Computed values

Ca3AlO [Pm-3m] by r²SCAN => density of states within about 0.4 eV of the Fermi level 0.519 states/eV per atom, shear modulus (Hill average) 27.35 GPa, Young's modulus (Hill average) 70.35 GPa, elastic constant C11 69.19 GPa, elastic constant C12 47.72 GPa, elastic constant C44 50.15 GPa
Cu2GeTe3 [Cm], Pb substituting for Ge, 1 in 5 by r²SCAN => density of states within about 0.4 eV of the Fermi level 0.247 states/eV per atom
Sn2Pt2S3Se5 [P3m1], Ga substituting for Pt (next to 6 Se), 1 in 6 by LDA => density of states within about 0.4 eV of the Fermi level 0.240 states/eV per atom
Au3Ag2Sn3 [P63/mcm] by r²SCAN => density of states within about 0.4 eV of the Fermi level 0.329 states/eV per atom, elastic constant C11 108.8 GPa, elastic constant C12 76.73 GPa, elastic constant C13 49.31 GPa, elastic constant C33 118.3 GPa, elastic constant C44 0.04 GPa
anti-CdI2-type Ti₂O [P-3m1, trigonal], Re_Ti defect, sublattice concentration 1/18 by r²SCAN => density of states within about 0.4 eV of the Fermi level 0.413 states/eV per atom
Zr5NbC5 [C2/m], Na substituting for Zr (site 1 of 3), 1 in 15 by GGA-PBEsol (remark: doubtful: it relaxed to a cell whose proportions differ from the given one's by over 8%) => density of states within about 0.4 eV of the Fermi level 0.334 states/eV per atom
hexagonal Ir₂B₃ [P6₃/mmc, hexagonal], neutral Oᵢ defect, supercell of 70 atoms by GGA-PBEsol (remark: doubtful: the cells may differ in a second way, such as a distortion that only some of them made, so their differences needn't come from the stated change) => density of states within about 0.4 eV of the Fermi level 0.209 states/eV per atom
monoclinic Sb₂AsS₂ [C2/m, monoclinic], Pt_Sb defect (3-fold site), sublattice concentration 1/12 by rVV10 => density of states within about 0.4 eV of the Fermi level 0.143 states/eV per atom